DFT (PBE) gives neutral O_{i} in Sc3AlN4 (Pm-3m, No. 221) (periodic cell with 32 atoms) (remark: doubtful: the moment doesn't fit the electron count, so bands are partly filled on this k-mesh) a total magnetic moment per cell of 1.85 μB and a highest spin moment of any atom of 0.249 μB.